compound  symmetry  method  compression modulus [GPa]
orthorhombic Sn8PdPt  C222, #21  PET-OMat-S (machine-learned potential)  50